Computed values

Calculations on the band of the Mo-C stretch of CH2 bonded to C and Mo (one mode per cell) at the reacting site after the step O-MoCl4* + BEt3 → O-MoEtCl3* + BEt2Cl (earlier: MoCl5 binds at O-H and loses Cl as HCl) on α-cristobalite SiO2(101) with 4.9 single silanols per nm² (1.6 nm² cell) with rev-vdW-DF2 (remark: not checked against measurements; the product may have lower forms) yield an infrared intensity (per cell, field normal to the surface) of 5.0 km/mol.
Calculations on the band of the C-C stretch of CH3 bonded to C (mixed with the N-C stretch of CH3 bonded to N; the higher in wavenumber of 2 such; 2 modes per cell) at the reacting site before the step N-Hf(NH2)(NEtMe)2* + NH3 → N-Hf(NH2)2(NEtMe)* + HNEtMe (earlier: Hf(NEtMe)4 binds at N-H and loses NEtMe as HNEtMe, then NH3 replaces the grafted group's NEtMe with NH2, releasing HNEtMe) on (0001)-oriented β-Si3N4 with 6.0 NH2 and 6.0 NH surface species per nm² (1.5 nm² cell) with DFT-PBEsol (remark: not checked against measurements) yield an infrared intensity (per cell, field normal to the surface) of 7.4 km/mol.